Computed values

Q: What does r2SCAN+SOC give for Nb_Ta (site 1 of 2) in HfTa2MoC3 in R3m (1 in 8) (remark: doubtful: it includes the strain energy of another functional's geometry)?
A: The substitutional energy is 0.19 eV.

Task: estimate the PET-OMat-S (machine-learned potential) result for Au_Ni in Rh2NiAl in Fm-3m (1 in 8).
Answer: substitutional energy 0.71 eV